Simulation summary

[r²SCAN+rVV10] Sr2Sc2Bi2P in I4/mmm: formation energy = -1.18 eV per atom